GGA-PBE gives a C_N center in ordered Sc0.5Ga0.5N (space group R-3m) (sublattice concentration 1/14) (remark: doubtful) a cell spin magnetic moment of 0.436 μB and a maximum atom-resolved spin moment of 0.086 μB.
r2SCAN+rVV10 gives a Sb_S[0] center (site 1 of 4) in KSbP2S7 (space group C2) (cell size N_atoms = 33) a cell spin magnetic moment of 1 μB and a maximum atom-resolved spin moment of 0.330 μB.
GGA-PBEsol predicts that a Cd_Cu center in Ba2CuO2Cl (space group R-3m) (sublattice concentration 1/4) has a cell spin magnetic moment of 1 μB and a maximum atom-resolved spin moment of 0.151 μB.
GGA-PBEsol predicts that a Ti_Sc center (site 1 of 2) in ordered Sc0.6In0.4N (space group C2/m) (sublattice concentration 1/9) (remark: doubtful) has a cell spin magnetic moment of 0.331 μB and a maximum atom-resolved spin moment of 0.131 μB.
GGA-PBE gives a v_Cu[0] center in potassium copper niobium oxide KCuNb2O6 (space group R32) (cell size N_atoms = 40) a cell spin magnetic moment of 1 μB and a maximum atom-resolved spin moment of 0.269 μB.
GGA-PBE predicts that a Hf_Nb center in double perovskite Ba2ScNbO6 (space group Fm-3m) (sublattice concentration 1/4) (remark: doubtful) has a cell spin magnetic moment of 0.005 μB and a maximum atom-resolved spin moment of 0.000 μB.
GGA-PBEsol gives a v_Ti[0] center in ordered Zr0.5Ti0.5O2 (space group Pmc21) (cell size N_atoms = 24) a cell spin magnetic moment of 2 μB.
r²SCAN predicts that a F_O center (2-fold site) in Al2H3P3O9 (space group P63/m) (sublattice concentration 1/18) has a cell spin magnetic moment of 1 μB and a maximum atom-resolved spin moment of 0.108 μB.
r²SCAN gives a Bi_Se center (site 2 of 2) in ordered CdS0.6Se0.4 (space group Cm) (25% Bi doping) (remark: doubtful) a cell spin magnetic moment of 0.333 μB and a maximum atom-resolved spin moment of 0.075 μB.
BLYP predicts that a neutral Cu interstitial in Mn2O3 (space group Ia-3) (40-atom cell) has a cell spin magnetic moment of 64.99 μB and a maximum atom-resolved spin moment of 3.797 μB.
DFT-LDA gives a Hg_Al center in B3 AlP (sublattice concentration 1/27) (remark: doubtful) a cell spin magnetic moment of 0.003 μB and a maximum atom-resolved spin moment of 0.000 μB.
GGA-PBEsol gives an O_Cl center in Ba2F2BrCl (space group P4mm) (sublattice concentration 1/4) a cell spin magnetic moment of 1 μB.
r²SCAN predicts that a v_Ga[0] center (site 4 of 5) in gallium aluminum nitride Ga5AlN6 (space group Cm) (cell size N_atoms = 36) has a cell spin magnetic moment of 3 μB and a maximum atom-resolved spin moment of 0.256 μB.
GGA-PBEsol gives a Bi_Si center in Mg2TiSiO6 (space group R3) (sublattice concentration 1/4) a cell spin magnetic moment of 0.999 μB and a maximum atom-resolved spin moment of 0.173 μB.
GGA-PBE gives a Hf_Ta center in potassium tantalum niobium oxide K2TaNbO6 (space group Pmm2) (sublattice concentration 1/4) (remark: doubtful: the moment doesn't fit the electron count, so bands are partly filled on this k-mesh) a cell spin magnetic moment of 0.765 μB and a maximum atom-resolved spin moment of 0.056 μB.
HSE predicts that a Sb_S center (site 5 of 6) in WMoS3Se (space group Cm) (16.7% Sb doping) (remark: doubtful) has a cell spin magnetic moment of 0.155 μB and a maximum atom-resolved spin moment of 0.045 μB.